Computed values

Compound  Space group  Theory  Computed largest eigenvalue gap in the neighborhood of the Fermi level [eV]  Computed HOMO-LUMO energy gap ΔEHL [eV]
ScHfTaO6 (scandium hafnium tantalum oxide)  P4_2nm  DD-RSH-CAM  6.346  6.346